Task: estimate the PBEsol result for MnIrCoSn in F-43m.
Answer: E_f -0.13 eV/atom

Q: What does LDA give for ordered GaTe0.5S0.5 in P3m1 (P3m1 site ordering, fraction of unlike pairs = 17%)?
A: The E_f is -0.45 eV/atom.

Task: estimate the PBEsol result for Cu2HgSiS4 in I-42m.
Answer: E_f -0.45 eV/atom

Q: What does HSE06 give for ordered NbW0.5Mo0.5Co4 in P3m1 (remark: doubtful: a missing or small moment may come from starting with too little spin, or none)?
A: The E_f is 0.53 eV/atom.

Task: estimate the PBEsol result for Ir3CuAl4 in P2/m.
Answer: E_f -0.67 eV/atom

Task: estimate the PBEsol result for AuNiSn4 in I-4m2.
Answer: E_f -0.02 eV/atom

Task: estimate the OFR2 result for TaB2F8 in C2/m (remark: doubtful: it includes the strain energy of another functional's geometry).
Answer: E_f -2.23 eV/atom

Q: What does HSE06 give for Fe3Co4Sn2 in P-3m1?
A: The E_f is -0.21 eV/atom.

Task: estimate the LDA result for Ni2CuIn2 in P3m1 (remark: doubtful: it includes the strain energy of another functional's geometry).
Answer: E_f -0.09 eV/atom

Q: What does SevenNet-0 (machine-learned potential) give for TiCu5Au4 in C2/m?
A: The E_f is -0.14 eV/atom.

Q: What does r2SCAN give for CaAuBi in P63/mmc?
A: The E_f is -0.72 eV/atom.

Task: estimate the MS-PBEl result for Nb4B2TiSe in P-6m2 (remark: doubtful: it includes the strain energy of another functional's geometry).
Answer: E_f -0.42 eV/atom

Task: estimate the HSE06 result for Ca2InBi5 in I4/mmm.
Answer: E_f -0.40 eV/atom

Q: What does r2SCAN give for Nb3SbC in Cmcm?
A: The E_f is -0.47 eV/atom.

Task: estimate the LDA result for C4H10N2S4 in P21/c (remark: doubtful: it includes the strain energy of another functional's geometry).
Answer: E_f -0.28 eV/atom

Task: estimate the SG4 result for Ta2SnS6 in P-1 (remark: doubtful: it includes the strain energy of another functional's geometry).
Answer: E_f -0.73 eV/atom

Q: What does PBEsol give for Y8C2BiAs3 in Amm2?
A: The E_f is -0.84 eV/atom.

Task: estimate the RPA@r2SCAN result for IrRe3 in Pm-3m.
Answer: E_f -0.10 eV/atom

Task: estimate the PBEsol result for CrGa2Sb2 in Ibam.
Answer: E_f -0.05 eV/atom

Task: estimate the WC result for Pb3Ge5 in R3m (remark: doubtful: it includes the strain energy of another functional's geometry).
Answer: E_f 0.21 eV/atom

Task: estimate the r2SCAN result for CaPbHgO2Cl2 in Cm.
Answer: E_f -1.73 eV/atom

Q: What does PBEsol give for Ag4InGaAl2S8 in Amm2?
A: The E_f is -0.59 eV/atom.

Task: estimate the PET-OMat-S (machine-learned potential) result for Pd3Zn8 in C2/m.
Answer: E_f -0.37 eV/atom

Q: What does HSE06 give for InSn2Sb3 in Cm (remark: doubtful: it includes the strain energy of another functional's geometry)?
A: The E_f is 0.08 eV/atom.